Computed values

## Cu adatom on free-standing O-doped 1H-TaS2 monolayer (one upper-face S replaced by O), at the transition state for passing through
rev-vdW-DF2 results
r_min(Cu–Ta): 2.48 Å
E_def of the sheet: 2.88 eV